Calculated properties

formula & symmetry & case & observed & method & remark & effective mass of electrons [m_0] \\
\hline
Ta$_{3}$NbO$_{6}$ & P-1 & under uniaxial strain of +1.2% in the [100] direction & - & GGA-PBEsol & doubtful & 1.71 \\
Cd$_{5}$Be$_{3}$S$_{7}$Te & Cm & uniaxial strain ∥ [010]: -3%, transverse dimensions constant & - & r²SCAN & - & 0.23 \\
Mg$_{3}$Cd$_{2}$ZnS$_{6}$ & P-4m2 & - & - & HSEsol & - & 0.22 \\
RbNaCdTe2 & Cm & - & - & BLYP & - & 0.18 \\
Cs$_{2}$PdF$_{6}$ & Fm-3m & keeping the Fr$_{2}$PdF$_{6}$ lattice & - & SCAN+rVV10 & - & 3.18 \\
rhodochrosite (manganese carbonate) & - & under uniaxial strain of +1% in the [0001] direction & - & GGA-PBEsol & - & 1.46 \\
gallium oxybromide (GaOBr) & Pmmn & - & - & r2SCAN+rVV10+SOC & - & 0.28 \\
SrGeS$_{2}$ & P4/mmm & - & - & r²SCAN & - & 0.17 \\
Li$_{6}$AsBi & P-6m2 & - & - & WC & doubtful: the gap is so narrow that the bands may be inverted & 0.28 \\
Ca3In3Si2TaO14 & P321 & on the lattice of Ca3Ga3Si2TaO14 & - & GGA-PBEsol & - & 0.51 \\
Y2SeO6 & I-42m & - & - & DFT-LDA & - & 0.68 \\
C10H10I4N2Zn & P21/c & - & - & HSE06+D3(BJ) & doubtful: the cell isn't fully relaxed & 4.60 \\
Ne & Im-3m & - & Ne (solid, Fm-3m): electron mass 0.5 m_e (from Wannier series of Xe impurity, impurity exciton spectra) & HSE06+D3 & - & 0.77 \\
AgZn2AlTe4 & I-42m & - & - & GGA-PBEsol & - & 0.09 \\
Mg$_{4}$TiSnO$_{8}$ & P-1 & biaxially strained by -1.5% in the (001) plane, cell otherwise fixed & - & r²SCAN & - & 1.25 \\
LiCd$_{2}$GaSe$_{3}$S & P1 & - & - & r²SCAN & - & 0.19 \\